r²SCAN run on MgZr₂Al₂ (P4/mbm, no. 127) finished: shear modulus = 65.8 GPa, Young's modulus = 160 GPa, Poisson ratio = 0.22, density = 4.29 g/cm³, hydrostatic bulk modulus = 95.0 GPa, universal anisotropy index = 1.6